Crystal; Space group; Theory; Calculated direct band gap [eV]
Fr2K6Te3Se; Fmm2; DD-RSH-CAM; 3.642